When Sc3N2 [No. 164] is calculated with rev-vdW-DF2, the magnetic moment is 0.00 μB/atom.

We ran r2SCAN on Ti6Ge2Si [No. 189] and found that its magnetic moment is 0.00 μB/atom.